First-principles data

Q: What does SCAN+rVV10 give for Cu2ZnSiS4 [Pmn21]?
A: The theoretical widest gap near the Fermi level is 1.740 eV and the theoretical gap between filled and empty levels is 1.740 eV.
Measurements on Cu2ZnSiS4 (Pmn21) find a band gap of 3.04 eV (orthorhombic, wurtzite-derived).

Q: What does HSE give for a neutral potassium antisite on the zirconium site (K$_{\mathrm{Zr}}$) in K$_{2}$PbZrSe$_{4}$ [P2/m, monoclinic] (32-atom supercell)?
A: The theoretical widest gap near the Fermi level is 1.733 eV and the theoretical gap between filled and empty levels is 0.000 eV.

Task: estimate the HSE result for CuFeBr$_{2}$I$_{2}$ [P1, triclinic].
Answer: theoretical widest gap near the Fermi level 2.021 eV, theoretical gap between filled and empty levels 2.021 eV and largest spin moment on one atom 3.930 μB

Task: estimate the evGW0@PBEsol result for a titanium-for-hafnium substitution (Ti$_{\mathrm{Hf}}$) in scheelite HfGeO$_{4}$ (site fraction 1/4).
Answer: theoretical widest gap near the Fermi level 5.304 eV and theoretical gap between filled and empty levels 5.304 eV